| Compound | Symmetry | Method | Result |
|---|---|---|---|
| ScCrO3 | R3c | r2SCAN+U | volume 11 Å³/atom |
| hexagonal Bi$_{2}$Si$_{3}$O$_{9}$ | P6$_{3}$/m | r2SCANh, of the electrons alone, at long wavelengths | birefringence 0.050; refractive index 1.811 |